Computed values

Task: estimate the HSE06 ΔSCF on r²SCAN geometries result for Ti on Hf's site next to Y on Zr's site in HfZrO4 (space group Pc) (polar orthorhombic phase, Hf and Zr in alternate (001) planes, charge -1, atom: Y with 8 O at 2.18 to 3.04 Å, part of the defect) (remark: such values missed their lab check, which had only other elements).
Answer: core-level Y 3d binding-energy shift (relative to Y on Hf's site at charge -1) 0.15 eV

Task: estimate the HSE06 ΔSCF on r²SCAN geometries result for the aluminum–vacancy complex (Al_Y–V_O) in bixbyite O3Y2 (charge -2, on the Y site with 6 O at 2.25 to 2.33 Å, atom: Y with 5 O at 2.24 to 2.44 Å, 2.2 Å from the defect) (remark: such values missed their lab check, which had only other elements).
Answer: core-level Y 3d binding-energy shift (relative to the same site in the perfect crystal) -1.48 eV and core-level Y 3d binding-energy shift (relative to the mean over Y's sites in the perfect crystal) -1.50 eV